r2SCAN+rVV10 run on parallel bilayer of InSe in AbbA AbbA stacking, at -2% biaxial strain, sites lettered from the bottom, anions in capitals (remark: not checked against measurements) finished: sliding energy measured from the AbbA BccB registry = 77.47 meV per unit cell, vertical distance between the nearest atomic planes of adjacent layers = 3.869 Å
DFT (LDA) run on parallel bilayer of GaS in AbbA AbbA stacking, sites lettered from the bottom, anions in capitals (remark: not checked against measurements) finished: sliding energy measured from the AbbA BccB registry = 51.88 meV per unit cell, vertical distance between the nearest atomic planes of adjacent layers = 3.715 Å